HSE06 hybrid DFT predicts that the (101) surface plane of Au8Al (space group I4/mmm) (7.2 Å film) has a calculated band gap of 0.0 eV.
LAK gives the (11-20) surface plane of HfTeH2 (space group R3m) (7.1 Å film) a calculated band gap of 1.3 eV.
HSE06+D3(BJ) predicts that a 2D sheet of ZrTaSnSe6 (space group Cm) (1 layer) has a calculated band gap of 0.0 eV.
DFT-LDA gives Li2V2Os2SnPb (space group P-4m2) (remark: doubtful: the gap is so narrow that the bands may be crossed or inverted) a calculated band gap of 0.0 eV.
r2SCAN meta-GGA predicts that TiTaMoAl (space group P4mm) has a calculated band gap of 0.0 eV.
DFT (PBEsol) predicts that the (100) surface plane of In2BSb3 (space group I-4m2) (6.4 Å film) has a calculated band gap of 0.0 eV.
HISS predicts that the (010) surface plane of InAl3As3Sb (space group Cm) (4.2 Å film) has a calculated band gap of 2.6 eV.
HSE12s predicts that CdGa4P4S (space group Cm) has a calculated band gap of 2.4 eV.
HISS predicts that the (100) surface plane of Ta2SnSe4 (space group Imm2) (8.5 Å film) has a calculated band gap of 0.0 eV.
TM gives Li2BaAs2 (space group I4/mmm) (remark: doubtful: the gap is so narrow that the bands may be crossed or inverted) a calculated band gap of 0.1 eV.
HSE12 gives the (100) surface plane of MgCd2SSe2 (space group Imm2) (12.6 Å film) a calculated band gap of 3.0 eV.
HISS gives the (11-20) surface plane of ordered In0.2Ga0.8P (space group R3m) (7.8 Å film) a calculated band gap of 2.2 eV.
SOGGA gives Ga6NSbP2As2 (space group Pm) a calculated band gap of 0.0 eV.
r2SCAN meta-GGA predicts that ordered Sn0.2Ge0.4Si0.4 (space group C2/m) has a calculated band gap of 0.3 eV.
DFT (PBEsol) predicts that Nb5Ru (space group Cmmm) has a calculated band gap of 0.0 eV.
HSE06 hybrid DFT predicts that the (11-20) surface of GdCd2 (space group P6/mmm) (7.4 Å film) has a calculated band gap of 0.0 eV.
HSE06 hybrid DFT gives a (010) thin film of HfIn2 (about 14 Å thick, with Sn for the outermost In) a calculated band gap of 0.0 eV.
DFT-LDA predicts that the (110) surface plane of C54 TiSi2 (space group Fddd) (4.1 Å film) has a calculated band gap of 0.0 eV. Measurements on bulk TiSi2 (face-centred orthorhombic, Fddd) find a band gap of 0 eV (a metal, no gap).
HSE06+D3 gives In2S3 (space group Cmc2_1) a calculated band gap of 2.4 eV. Measurements on In2S3 (I41/amd) find a band gap of 2.1 eV.
HSE06 hybrid DFT predicts that a (0001) thin film of Co (about 10 Å thick, with Fe for the outermost Co) has a calculated band gap of 0.0 eV.
HSE06 hybrid DFT predicts that the (100) surface plane of SrLaSi3 (space group Cmcm) (9.0 Å film) has a calculated band gap of 0.0 eV.
HSE06 hybrid DFT gives the (110) surface plane of Nb2Mo2CN3 (space group P2/m) (10.2 Å film) a calculated band gap of 0.0 eV.
PBEsol+DMFT predicts that the (100) surface of YFe2BSi (space group I4mm) (3.7 Å film) has a calculated band gap of 0.0 eV.
DFT (PBEsol) predicts that the (100) surface plane of Pb3CdS4 (space group Imm2) (10.1 Å film) has a calculated band gap of 0.6 eV.